{"formula": "V2MoO6(001) slab", "sg": "P42/mnm, no. 136", "case": "film thickness 12.3 Å", "xc": "r²SCAN", "density of states within about 0.2 eV of the Fermi level [states/eV per atom]": 0.294, "spin polarisation near the Fermi level [%]": 92.63}
{"formula": "SrMoN3", "sg": "P1, no. 1", "case": "vanadium incorporated on the Mo sublattice (site 1 of 2), 1 of 6 replaced", "xc": "r²SCAN", "net spin moment of the cell [μB]": 1, "largest spin moment on one atom [μB]": 0.227}
{"formula": "TaNbMo4P6", "sg": "P-6m2, no. 187", "case": "As_{P} (next to 3 Mo and 3 Ta), 1 of 18 replaced", "xc": "optB88-vdW", "density of states within about 0.4 eV of the Fermi level [states/eV per atom]": 0.455}
{"formula": "NiCu5In2", "sg": "P4/mmm", "case": "neutral O interstitial, 32-atom cell, from the pure elements", "xc": "GGA-PBEsol", "formation energy [eV]": -0.36}